Computed values

| Compound | Theory | Remark | Result |
|---|---|---|---|
| Ru/Ru(0001), single adatom at a B-type step | transition-state theory on PBEsol | the same calculation in r2SCAN+rVV10 missed its lab check on barriers; functionals disagree on its spin | rate per path of hopping on the terrace (25 °C) 83 s⁻¹; rate per path of hopping on the terrace (100 °C) 11000 s⁻¹; rate per path of hopping on the terrace (250 °C) 3.1e+06 s⁻¹; rate per path of hopping on the terrace (400 °C) 6.9e+07 s⁻¹ |
| lone copper adatom at an A step on Cu(111) whose edge has cobalt in every second site | transition-state theory on PBEsol | the same calculation in r2SCAN+rVV10 missed its lab check on barriers; the added element's arrangement is assumed; only a scale, as the barrier is under 3 kT | rate per path of hopping on the terrace (100 °C) 1.8e+11 s⁻¹; rate per path of hopping on the terrace (250 °C) 3.6e+11 s⁻¹; rate per path of hopping on the terrace (400 °C) 5.2e+11 s⁻¹ |
| a single Cu adatom at an A step (with a square microfacet) of Rh(111) | transition-state theory on RPBE with PBEsol's prefactor | the same calculation in r2SCAN+rVV10 missed its lab check on barriers | rate per path of hopping on the terrace (25 °C) 4.4e+10 s⁻¹; rate per path of hopping on the terrace (100 °C) 9.4e+10 s⁻¹ |
| Ir/Ir(111), single adatom at a B-type step with alternating Ir and Ru edge atoms | transition-state theory on r2SCAN+rVV10 with PBEsol's prefactor | this method missed its lab check on barriers; the slab's magnetism may be an artefact; the added element's arrangement is assumed | rate per path of hopping on the terrace (25 °C) 880000 s⁻¹; rate per path of hopping on the terrace (100 °C) 1.7e+07 s⁻¹; rate per path of hopping on the terrace (250 °C) 5.2e+08 s⁻¹; rate per path of hopping on the terrace (400 °C) 3.4e+09 s⁻¹ |